SnPbSTe in R3m; GGA-PBE; formation energy per atom: -0.40 eV atom⁻¹
AlBN2(010) surface in Pmc21, 20.1 Å slab; r²SCAN; E_vac − E_CBM: 2.85 eV
ordered MgSn0.5Si0.5N2 in I-4; GGA-PBE; me*: 0.25 m0
FeRu3(0001) surface in P63/mmc, 6.2 Å slab; LDA (remark: doubtful); vacuum work function: 5.34 eV
ScNbS4 in P2/m, two-dimensional crystal, N = 2 layers; PBE+D3(BJ); average nearest-neighbour interatomic distance: 2.459 Å; vertical height h between the lowest and highest atoms: 8.529 Å; mean spacing of neighbouring layers: 5.606 Å
CrMoO6 in P21/m; r2SCAN+rVV10 (remark: doubtful: it includes the strain energy of another functional's geometry); formation energy per atom: -1.80 eV atom⁻¹
LiSbTe2(100) surface in P-421m, 11.0 Å slab; GGA-PBEsol (remark: doubtful: the cell's symmetry or starting geometry may have kept it from a lower structure); surface energy γ: 0.30 J/m^2
CdAl2SO3 in R-3m, Ag substituting for Cd, 1 in 4; LDA (remark: doubtful: it includes the strain energy of another functional's geometry); energy of substitution: 2.20 eV
ordered In0.8Ga0.2P(100) surface in Imm2, 6.1 Å slab; optB88-vdW; E_vac − E_CBM: 4.66 eV
ordered Ga0.75Al0.25P0.25As0.75 in R3m; PET-MAD-S 1.6+D3(BJ) (machine-learned potential); formation energy per atom: -0.49 eV atom⁻¹
Al4AsP3 in P-43m; GGA-PBE; atomic volume: 21.6 Å3/atom
NiNbO4(001) surface in P2/c, 7.5 Å slab; r²SCAN; surface energy γ: 1.26 J/m^2
GeSi2N4 in Imma, substitutional C on the N site (next to 1 Ge and 3 Si), site fraction 1/16; revPBE+D3(BJ) (remark: doubtful); total spin magnetic moment of the cell: 0.458 μB; largest local spin magnetic moment μ_spin: 0.157 μB
CaPd2Si2 in I4/mmm, neutral Si vacancy, 25-atom cell; GGA-PBE; density of states N(E) averaged over approximately EF ± 0.4 eV: 0.499 states/eV per atom
hcp Mn in P63/mmc, (0001) surface, 12.0 Å film; GGA-PBE (remark: doubtful); density of states N(E) averaged over approximately EF ± 0.2 eV: 1.162 states/eV per atom
Sn3Si2GeO12 in P2; r²SCAN; highest phonon frequency at q = 0 for the cell used in the calculation: 1033 cm^-1
Al3NPAs in P3m1; GGA-PBEsol; formation energy per atom: -0.48 eV atom⁻¹
SnSi2CGe2 in P3m1, Ga substituting for Sn (4-fold site), 25% Ga; WC (remark: doubtful); total spin magnetic moment of the cell: 0.070 μB; largest local spin magnetic moment μ_spin: 0.047 μB
Ru2RhPt in P3m1, substitutional Co on the Ru site (next to 3 Pt and 9 Ru), dopant: Co, 6.25%; GGA-PBEsol; density of states N(E) averaged over approximately EF ± 0.4 eV: 1.237 states/eV per atom
ordered Mg0.5Zn0.5O in R-3m, neutral vacant Mg site, 28-atom supercell; LDA (remark: doubtful: the moment doesn't fit the electron count, so bands are partly filled on this k-mesh); calculated maximum gap around the Fermi energy: 3.061 eV; calculated HOMO-LUMO gap: 0.000 eV; vs lab value: Mg0.5Zn0.5O (alloy): band gap = 4.5 eV (film, metastable solid solution)
ordered Mg0.25Zn0.75O in Cm, substitutional F on the O site (site 1 of 4), -2.4% biaxial strain in the (11-20) plane, 1/16 doping; r2SCAN+D3(BJ)-ATM (remark: doubtful: it includes the strain energy of another functional's geometry); energy of substitution: 0.61 eV
BiGaTa2Se8 in P2, two-dimensional crystal, 1 ML; PBE+D3(BJ); VBM depth below vacuum: 5.60 eV
TaNb3S4Se4 in P3m1, neutral Nb vacancy (site 1 of 3), 36-atom cell; PBE+D3(BJ) (remark: doubtful); density of states N(E) averaged over approximately EF ± 0.4 eV: 0.607 states/eV per atom
Sn3GeTeSe3 in Cm; GGA-PBEsol; formation energy per atom: -0.33 eV atom⁻¹
ordered Hf0.5Zr0.5O2(100) surface in P21, 10.1 Å slab; PW91; E_vac − E_CBM: 3.71 eV
Ge2HfN4 in Cc, substitutional C on the N site (site 4 of 4), site fraction 1/16; GGA-PBEsol; energy of substitution: 2.52 eV
B2NP in R3m; GGA-PBEsol; formation energy per atom: -0.33 eV atom⁻¹
Ca3AsCl3 in Pm-3m, substitutional S on the Cl site, site fraction 1/12; MACE-MPA-0 (machine-learned potential); energy of substitution: 1.01 eV
WAs2 in C2/m; CHGNet 0.3.0 (machine-learned potential); atomic volume: 17.5 Å3/atom
ordered CdS0.5Se0.5(11-20) surface in P3m1, 4.2 Å slab; GGA-PBEsol; average nearest-neighbour interatomic distance: 2.480 Å; film thickness t from the outermost nuclear positions: 2.716 Å; smallest interatomic separation: 2.447 Å
Sc2GaN3(10-10) surface in P-3m1, 8.1 Å slab; GGA-PBE; calculated VBM–CBM gap: 0.82 eV
VCrAs2 in Pmc21; MACE-MPA-0 (machine-learned potential); atomic volume: 15.1 Å3/atom